HSE06 hybrid DFT run on LuAlNb2O8 [Cm] finished: average volume per atom = 13 Å³/atom
TM run on MgZrPtAg [F-43m] finished: calculated band gap = 0.0 eV
GGA-PBEsol run on In5GaAs2Sb4 [C2], +4.5% biaxial strain in the (001) plane, other dimensions held finished: lowest zone-center optical phonon frequency (negative if imaginary) = 44.79 cm-1
DFT-LDA run on TiNbAlN [P-6m2] finished: ΔE_f = -1.2 eV atom⁻¹
GGA-PBEsol run on MgLa4Cu [P4/mmm] finished: average volume per atom = 28 Å³/atom
r2SCAN meta-GGA run on L12-ordered Pt3Ni finished: lattice parameter a = 3.852 Å, density = 18.70 g/cc, ⟨d_NN⟩ = 2.724 Å, minimum distance from Pt to its nearest neighbors = 2.724 Å, maximum distance from Pt to its first-shell neighbors = 2.724 Å
GGA-PBEsol run on 2H-silicon carbide, under uniaxial strain of -1.5% in the [0001] direction finished: lowest zone-center optical phonon frequency (negative if imaginary) = 252.6 cm-1, orientationally averaged electronic relative permittivity ε_r,∞ = 7.086, direction-averaged n(0) = 2.662, n_e − n_o = 0.053 [measured: unstrained SiC (2H, P63mc): electronic permittivity = 6.51 (in the basal plane), refractive index = 2.6686 (at 500 nm); unstrained SiC (hexagonal (synthetic moissanite), P63mc): size of the birefringence = 0.043 (single crystal, at 589 nm)]
r2SCAN meta-GGA run on TiAl2 [Cmcm] finished: D(E) averaged from about 0.2 eV below to about 0.2 eV above E_F = 0.676 states/eV per atom
r2SCAN meta-GGA run on Heusler ScPd2In [Fm-3m], in the TiPd2In lattice (remark: without LO-TO splitting) finished: maximum zone-center phonon frequency (no LO-TO splitting) = 237 cm-1
GGA-PBEsol run on CdSnSeO6 [P312] finished: second-order elastic constant C33 = 138.4 GPa, second-order elastic constant C44 = 32.09 GPa, Poisson's ratio ν_H in the Hill approximation = 0.327, speed of sound (longitudinal, polycrystalline) = 5.559 km s⁻¹, transverse sound velocity v_t of the polycrystalline aggregate = 2.817 km s⁻¹, Debye temperature from elastic constants = 408.4 K
PET-OMat-S (machine-learned potential) run on Mn4Pd [I4/mmm] (remark: not the ground state; without LO-TO splitting) finished: maximum zone-center phonon frequency (no LO-TO splitting) = 245 cm-1
r2SCAN meta-GGA run on K2NaH2F [Cm], -1.2% equibiaxial strain in (001) finished: lowest zone-center optical phonon frequency (negative if imaginary) = 61.72 cm-1, orientationally averaged electronic relative permittivity ε_r,∞ = 2.429, direction-averaged n(0) = 1.558
GGA-PBEsol run on BeHgGeTe4 [I-4] finished: Hill shear modulus = 19.21 GPa, E_VRH = 48.72 GPa, second-order elastic constant C11 = 49.16 GPa, second-order elastic constant C12 = 22.79 GPa, second-order elastic constant C13 = 29.37 GPa, second-order elastic constant C33 = 56.61 GPa
PET-MAD-S 1.6 (machine-learned potential) run on lanthanum yttrium oxide [P-3m1] finished: average κ_L at 300 K = 2.205 W/m·K, κ_ph(300 K) perpendicular to the c axis = 2.430 W/m·K, κ_L along the c axis at 300 K = 1.755 W/m·K, average κ_L at 300 K (isotopically pure) = 2.206 W/m·K
GGA-PBEsol run on SrScAs [P4/nmm] finished: lowest zone-center optical phonon frequency (negative if imaginary) = 77.31 cm-1
r2SCAN meta-GGA run on Si2CGe [P3m1], +2.4% equibiaxial strain in (0001) (remark: doubtful) finished: intrinsic resistivity at 300 K = 122 μΩ·cm
GGA-PBEsol run on TaWRu [Amm2] finished: D(E) averaged from about 0.2 eV below to about 0.2 eV above E_F = 0.821 states/eV per atom, Hill shear modulus = 112.4 GPa, E_VRH = 296.9 GPa, Drude plasma energy ħω_p averaged over directions = 4.322 eV, ⟨ρλ⟩ (orientational average) = 9.811 10⁻¹⁶ Ω m², Poisson's ratio ν_H in the Hill approximation = 0.321
HSE06 hybrid DFT run on Nb3W [Pm-3n], under +2.25% shear between [001] and [110] finished: D(E) averaged from about 0.2 eV below to about 0.2 eV above E_F = 0.987 states/eV per atom, energy relative to the unstrained structure = -1.783 meV/atom, shear stress = -1.018 GPa
AM05 run on ordered In0.25Ga0.5Al0.25Sb0.75As0.25 [P1] (remark: doubtful: it includes the strain energy of another functional's geometry) finished: ΔE_f = -0.1 eV atom⁻¹
SG4 run on Cd2Si2PSb2As [C2] finished: bulk modulus = 61 GPa
PET-OMAD-S (machine-learned potential) run on CaCu2In [Fm-3m] finished: Hill shear modulus = 24.05 GPa, E_VRH = 64.65 GPa, second-order elastic constant C11 = 96.92 GPa, second-order elastic constant C12 = 55.31 GPa, second-order elastic constant C44 = 26.49 GPa, Poisson's ratio ν_H in the Hill approximation = 0.344
PET-OMAD-S (machine-learned potential) run on ZrW3B4 [Pmm2] (remark: without LO-TO splitting) finished: maximum zone-center phonon frequency (no LO-TO splitting) = 670 cm-1
r2SCAN meta-GGA run on Ge3C [R3m] finished: D(E) averaged from about 0.2 eV below to about 0.2 eV above E_F = 0.112 states/eV per atom
GGA-PBEsol run on CaEu3Sn8 [P-3m1] finished: average volume per atom = 29 Å³/atom
HSE06 hybrid DFT run on Mo2AsP [Pmn21] finished: ΔE_f = -0.5 eV atom⁻¹
GGA-PBEsol run on Rb2ICl [Amm2] finished: harmonic average of the effective mass of holes over crystal directions = 1.630 m₀, Hill shear modulus = 5.84 GPa, E_VRH = 15.10 GPa, max. Γ phonon freq. (computed cell) = 112.4 cm-1, enthalpy of mixing ΔH_mix from the P63/mmc end members RbI and RbCl = 21.48 meV/atom, Poisson's ratio ν_H in the Hill approximation = 0.293
SevenNet-0 (machine-learned potential) run on InSnF5 [Immm], +1.5% biaxial strain in the (001) plane finished: average volume per atom = 22 Å³/atom
HSE06 hybrid DFT run on Ba2HgIn [Fm-3m] finished: ΔE_f = -0.5 eV atom⁻¹
r2SCAN+rVV10 run on FeRhCoSi [F-43m], under uniaxial strain of -2% in the [001] direction finished: D(E) averaged from about 0.2 eV below to about 0.2 eV above E_F = 0.635 states/eV per atom, mean Fermi velocity ⟨v_F⟩ = 3.648 10⁵ m/s, electron spin polarization in an energy window around E_F = -51.37 %, largest on-site spin moment = 3.245 Bohr magnetons, energy relative to the unstrained structure = 2.083 meV/atom, uniaxial stress (tension positive) = -3.042 GPa
PET-OMAD-S (machine-learned potential) run on ordered Al0.4Ga0.6Sb0.4As0.6 [Cm] finished: ΔE_f = -0.3 eV atom⁻¹
PET-OMAD-S (machine-learned potential) run on Pd2AuCu3 [P4/mmm] (remark: without LO-TO splitting) finished: maximum zone-center phonon frequency (no LO-TO splitting) = 216 cm-1
HSE03 run on IrAu3 [I4/mmm] finished: D(E) averaged from about 0.2 eV below to about 0.2 eV above E_F = 0.744 states/eV per atom, mean Fermi velocity ⟨v_F⟩ = 3.082 10⁵ m/s